First-principles data

rhombohedral In1 Pb1 (11-20) (R-3m, No. 166), 3.5 Å thick by RPBE (remark: doubtful: it includes the strain energy of another functional's geometry) => specific surface energy 0.32 J m-2
LiAuSn (P63/mmc), (11-20) surface, 9.5 Å film by SevenNet-l3i5 (machine-learned potential) => specific surface energy 0.43 J m-2